crystal  symmetry  system  method  remark  result
Bi₂Sb₂S₃Te₃  -  Zr_Bi defect in a sheet, 1 in 4  DFT (PBEsol)  doubtful  total spin magnetic moment of the cell 0.329 Bohr magnetons; largest single-site spin moment (m_max) 0.030 Bohr magnetons
Ti4C2GeSn  P-6m2  Zn substituting for Sn, 1 in 4  r2SCAN meta-GGA  -  lattice constant a 3.110 Å; unit cell dimension c 13.31 Å; mean distance between the dopant and its 12 nearest neighbours 3.015 Å; ΔV_atom/V_atom -1.087 %
YSc4  I4/mmm  (110) surface, 4.7 Å film  r2SCAN+SOC  -  E_surf 1.09 J m-2
Al₂Ir₆B  Fm3̄m  (111) facet, 13.6 Å film  HSE06 hybrid DFT  -  calculated band gap 0.00 eV